Calculated properties

A neutral Sr monovacancy (V_{Sr}) in SrMg2Rh2 (P4/mbm, tetragonal) (30-atom cell, from the pure elements) was studied in rev-vdW-DF2 (remark: doubtful: it includes the strain energy of another functional's geometry), where its defect formation enthalpy ΔH_f equals 0.92 eV.
Within DFT-PBEsol, ScTaCo2Bi2 (Pmn2_1, orthorhombic) is found to have a V/N of 18.6 Å^3/atom.
Within DFT-r2SCAN, Ba7Sb4O (C2/m, monoclinic) is found to have a V/N of 43.0 Å^3/atom.
Within DFT-PBEsol, the (010) surface plane of LaCo2Zn5 (Immm, orthorhombic) (3.6 Å film) (remark: doubtful) is found to have a DOS within ~0.2 eV of E_F of 0.630 states/eV per atom.
Y2SSeH2 (P-3m1) was studied in r2SCAN+rVV10, where its direction-averaged hole mass m_h (harmonic mean) equals 0.254 m₀.
Within DFT-HSE06, Cs3RbBr4F4 (Amm2, orthorhombic) is found to have a formation energy per atom of -1.87 eV per atom.
InPS2Se2 (C2, monoclinic) was studied in DFT-r2SCAN (remark: doubtful: it includes the strain energy of another functional's geometry), where its formation energy per atom equals -0.43 eV per atom.
Pt7Ni (Fm-3m, cubic) was studied in DFT-PBEsol, where its DOS within ~0.4 eV of E_F equals 1.438 states/eV per atom, its spin polarization around the Fermi energy equals -22.42 % and its maximum site-projected spin moment equals 0.919 μB.
Within PET-OMat-S+D3(BJ) (machine-learned potential), RbSnBi (Cmc2_1, orthorhombic) is found to have a V/N of 40.4 Å^3/atom.
Within DFT-r2SCAN, the (001) surface plane of TiV (P4/nmm, tetragonal) (12.9 Å film) is found to have a work function φ of 3.41 eV.
Within DFT-PBEsol, Cs substituting for Rb in Rb2KNiF6 (Fm-3m) (1 in 8) is found to have a DOS within ~0.4 eV of E_F of 0.282 states/eV per atom, a spin polarization around the Fermi energy of 96.20 %, a net magnetic moment of the simulation cell (spin only) of 4 μB and a maximum site-projected spin moment of 0.789 μB.
TiMoFe (Imma, orthorhombic) was studied in MACE-MPA-0 (machine-learned potential), where its V/N equals 14.8 Å^3/atom.
Substitutional Ag on the Mg site (Ag_{Mg}) in MgCdZn2Se4 (I-42m, tetragonal) (1 in 5) was studied in r2SCAN+D3(BJ)-ATM, where its substitution energy equals 3.51 eV.
Substitutional Mn on the Sc site (Mn_{Sc}) in scandium aluminate perovskite (Pnma, orthorhombic) (1 in 8) was studied in DSH (remark: doubtful), where its theoretical width of the largest electronic gap close to E_F equals 4.434 eV.
The (100) surface plane of K2MgGeS4 (I-42m, tetragonal) (7.6 Å film) was studied in DFT-r2SCAN, where its conduction band minimum below the vacuum level equals 2.93 eV.
A neutral O vacancy (site 1 of 3) in Sr3IrO6 (P21/c) (40-atom cell) was studied in r2SCAN+D3(BJ)-ATM (remark: not the ground state), where its net magnetic moment of the simulation cell (spin only) equals 8 μB and its maximum site-projected spin moment equals 1.337 μB.
Within rSCAN, CdInGaSiAs4 (I-4, tetragonal) (remark: doubtful: it includes the strain energy of another functional's geometry) is found to have a mixing energy relative to CdIn2SiAs4 and CdGa2SiAs4 in the I-42m structure of -1.296 meV per atom.
Substitutional Ge on the N site (Ge_{N}) in zinc cyanamide (C2, monoclinic) (1 in 16) was studied in TASK, where its net magnetic moment of the simulation cell (spin only) equals 1.004 μB and its maximum site-projected spin moment equals 0.326 μB.
A neutral Pd monovacancy (V_{Pd}) (site 3 of 3) in Pd7B3 (P6_3mc, hexagonal) (40-atom cell, Pd-rich) was studied in DFT-HSE06 (remark: doubtful: it includes the strain energy of another functional's geometry), where its defect formation enthalpy ΔH_f equals 1.72 eV.
Zr6Ga2Al (P-62m, hexagonal) was studied in DFT-PBEsol, where its DOS within ~0.2 eV of E_F equals 1.190 states/eV per atom, its modulus of rigidity (Hill average) equals 37.87 GPa, its Hill-averaged Young's modulus equals 102.0 GPa, its elastic stiffness c11 equals 167.6 GPa, its elastic stiffness c12 equals 77.30 GPa and its elastic stiffness c13 equals 92.38 GPa.
Within DFT-PBEsol, substitutional Na on the Zr site (Na_{Zr}) in zirconium monotelluride (P-6m2, hexagonal) (2.78% Na) is found to have a DOS within ~0.4 eV of E_F of 0.348 states/eV per atom.
Within PET-OMat-S+D3(BJ) (machine-learned potential), C7NH3Se (P1, triclinic) is found to have a formation energy per atom of 0.08 eV per atom.
Ir2PtNiAl4 (P4mm, tetragonal) was studied in MACE-MPA-0 (machine-learned potential), where its compression modulus equals 219 GPa.
The (100) surface plane of NiCu2Al (I-4m2, tetragonal) (3.6 Å film) was studied in WC (remark: doubtful: it includes the strain energy of another functional's geometry), where its γ_surf equals 1.90 J/m2.